First-principles data

Calculations on an inhibitor layer of (dimethylamino)trimethylsilane (bound by SiMe3(NMe2) + H* → SiC3H9* + C2H7N) on OH-terminated amorphous Al$_{2}$O$_{3}$ (7.2 OH nm⁻²) (1.11 nm² cell) with HSE06-D3(BJ)//r²SCAN+rVV10 (remark: r2SCAN+rVV10 missed its lab check on layers' densities and losses; one patch of a glass that a learned potential made; the slab has a lower form) yield a saturation coverage (until sites run out or further molecules gain over 0.5 eV less than the first) of 2.7 molecules per nm².

With r²SCAN+rVV10, we obtain for an inhibitor layer of methoxytrimethylsilane (bound by SiMe3(OMe) + H* → SiC3H9* + CH4O) on methyl-functionalized amorphous SiO$_{2}$ (model of SiOCH) with 2.8 Si-CH$_{3}$/nm² and 1.4 OH/nm² (1.45 nm² cell) (remark: this method missed its lab check on layers' densities and losses; another form might fill its gaps; one patch of a glass that a learned potential made; the slab may have a lower form; this layer may not form) a saturation coverage (until sites run out or further molecules gain over 0.5 eV less than the first) of 0.7 molecules per nm².

With optB88-vdW//r²SCAN+rVV10, we obtain for an inhibitor layer of butanethiol (bound by BuSH + NH2* → C4H9S* + NH3) on a-Si$_{3}$N$_{4}$ with an areal density of 4.3 per nm² for NH$_{2}$ and 4.3 per nm² for NH (1.16 nm² cell) (remark: r2SCAN+rVV10 missed its lab check on layers' densities and losses; one patch of a glass that a learned potential made; the slab has a lower form; this layer may not form) a saturation coverage (until sites run out or further molecules gain over 0.5 eV less than the first) of 3.4 molecules per nm².